First-principles data

Formula	Space group	Theory	Mean phonon frequency (Co) [cm-1]	Mean phonon frequency (Ir) [cm-1]
Co3Ir2	C2/m	r²SCAN	189	126